DFT results

Compound  Method  Remark  log₁₀(k$_{1}$/s⁻¹), forward step, per site with θ = 1 for each adsorbed reactant, T = 200 °C  log₁₀(k$_{1}$/s⁻¹), forward step, per site with θ = 1 for each adsorbed reactant, T = 300 °C  log₁₀(k$_{1}$/s⁻¹), forward step, per site with θ = 1 for each adsorbed reactant, T = 400 °C  Base-10 logarithm of the per-site reverse rate constant in s⁻¹ at 300 °C and unit coverages
reaction RuCp2* + H* → Ru(Cp)* + CpH* on Al/Ru-terminated RuAl(110)  harmonic transition-state theory on optB88-vdW//rev-vdW-DF2  the same calculation in rev-vdW-DF2 missed its lab check on barriers; the path may rise further; a lower path, on which other bonds change too, may exist; only an estimate, as no saddle converged  0.6  2.6  4.0  -10.2